DFT results

Ge 3d5/2 core electrons in hexagonal niobium germanide (NbGe₂) (P6₂22) was studied in HSE06, where its binding energy below the Fermi energy equals 28.88 eV.